Simulation summary

Crystal & Space group & Method & Result \\
\hline
Rb2(NO2)Br & Cm & r2SCAN+rVV10 & energy of formation -1.3 eV/atom \\
LaTiN2 & P4/nmm & r²SCAN & theoretical band gap 0.0 eV \\
Tl3SbO4 & P63 & r²SCAN & mean electron mass 0.50 m_e \\
Zn3TeO6 & R3 & HSE & theoretical band gap 3.2 eV \\